Computed values

RaMn2P2 (I4/mmm) / DFT-r2SCAN / mean spins with what they induce (Mn): 4.35 μB
RbAc2AgS4 (Cmcm) / r2SCAN+rVV10 / band centre from the valence band top (filled shells, Ac 5f): -2.36 eV / electrons per atom (filled shells, S 3p): 4.8 / band centre from the valence band top (filled shells, S 3p): -1.70 eV
La11Pd4Zn9 (Cmmm) / DFT-r2SCAN / resistivity times mean free path along worst axis: 47.5 ×10⁻¹⁶ Ω m²
Cs3Sr2Br5Cl2 (I4/mmm) / r2SCAN+rVV10 / electron mass (in the ab plane): 0.41 m_e / electron mass (along c): 0.45 m_e
CaY4Au5 (P4/mmm) / DFT-r2SCAN / interband ε2 (0.5 eV): 84 / interband ε2 (0.75 eV): 44 / interband ε2 (1 eV): 22 / interband ε2 (1.25 eV): 9.9 / interband ε2 (1.5 eV): 6.4 / interband ε2 (2 eV): 5.2
TiAl3-type VPd3 / DFT-r2SCAN / colour CIELAB (L*): 82 / colour CIELAB (a*): 1 / colour CIELAB (b*): -3 / colour CIELAB (C*): 3
BaBiO(AsO4) (C2/m) / DFT-r2SCAN (remark: elastically unstable) / elastic constant (C44): -35.0 GPa / elastic constant (C55): 37.0 GPa / elastic constant (C66): 34.8 GPa / elastic constant (C15): -4.2 GPa / elastic constant (C25): 12.7 GPa / elastic constant (C35): -15.5 GPa
WFe5Pt6 (Cmmm) / DFT-r2SCAN / site moments (W): -0.62 μB
Ag2CuPdBr6 (P1) / DFT-HSE06 / calculated least direct gap: 1.44 eV
Hf3Co2Zn3 (P-62m) / DFT-r2SCAN / log moment slope with log volume: 4.15 / hydrostatic bulk modulus: 126 GPa
BaPdTe (I4_1md) / r2SCAN+rVV10 / energy above hull: 60 meV/atom / cohesive energy: 4.41 eV/atom / density: 7.08 g/cm³ / formation energy with spin-orbit coupling: -1.340 eV/atom
nadorite (PbSbO2Cl) / DFT-r2SCAN / quadrupole coupling size (Cl): 1.31 MHz / highest NQR line (Cl): 0.708 MHz
Y7Al2Te2 (Imm2) / DFT-r2SCAN / formation energy: -0.76 eV/atom
MgRh4Zn3 (R-3m) / DFT-r2SCAN / field gradient Vzz (Mg): 0.08 ×10²¹ V/m² / field gradient's asymmetry (Mg): 0.00 / quadrupole coupling size (Mg): 0.362 MHz / highest NQR line (Mg): 0.108 MHz
Ca3Pt2P4 (C2/m) / DFT-r2SCAN / mean interband ε2 from 800 to 2500 nm: 8.8
Au5Ge2Sb2 (C2/m) / DFT-r2SCAN / interband ε2 (3 eV): 11 / interband ε2 (5 eV): 6.8
LaMg2Ni2 (I4/mmm) / DFT-r2SCAN / resistivity times mean free path along worst axis: 14.0 ×10⁻¹⁶ Ω m²
Hf2MoIr (P4/mmm) / DFT-r2SCAN / colour CIELAB (L*): 77 / colour CIELAB (a*): 4 / colour CIELAB (b*): 4 / colour CIELAB (C*): 6
Ca2PdH6 (I4/mmm) / DFT-r2SCAN / electrons per atom (filled shells, Pd 4d): 9.2 / band centre from the Fermi level (filled shells, Pd 4d): -4.57 eV / electrons per atom (filled shells, H 1s): 1.4 / band centre from the Fermi level (filled shells, H 1s): -4.65 eV
Na2MnBr6 (P2_1/c) / DFT-HSE06 / calculated least direct gap: 1.10 eV
Ca2Pd2Ga3 (C2/m) / DFT-r2SCAN / mean Bader charge (Ca): 1.37 e / mean Bader charge (Pd): -1.14 e / mean Bader charge (Ga): -0.15 e
Ba5Ru2O9Cl2 (P6_3/mmc) / DFT-r2SCAN / electron density of states mass: 4.4 m_e / effective density of conduction states at 300 K: 2.3e+20 per cm³ / distance to the next conduction band of its spin: 0.00 eV / hole mass: 9.9 m_e / hole density of states mass: 14 m_e / effective density of valence states at 300 K: 1.3e+21 per cm³
Pd2Pt3B2 (C2/m) / DFT-r2SCAN / permittivity at 633 nm (ε1): -4.4 / permittivity at 633 nm (ε2): 16
CeSeS (Immm) / DFT-r2SCAN / net magnetic moment: 0.25 μB/atom